Computed values

1. Li2GeO3 in Cmc21: r²SCAN, at 0 K, by one route spontaneous polarization P_s 78.7 μC cm⁻²
2. NaSiO2(OH) in P1: r²SCAN+rVV10, at 0 K, by one route spontaneous polarization P_s 13.8 μC cm⁻²
3. orthorhombic BeSiN2 in Pna21: r²SCAN, at 0 K, by one route spontaneous polarization P_s 163.6 μC cm⁻²
4. AgCrSe2 in R3m: r²SCAN+rVV10, at 0 K, by one route spontaneous polarization P_s 13.6 μC cm⁻²
5. TbFeO3 in R3c: r²SCAN, at 0 K, by one route spontaneous polarization P_s 62.9 μC cm⁻²
6. wurtzite LiF: r²SCAN, at 0 K, by one route spontaneous polarization P_s 43.2 μC cm⁻²
7. SrBe(OH)4 in C2: r²SCAN+rVV10, at 0 K, by one route spontaneous polarization P_s 60.4 μC cm⁻²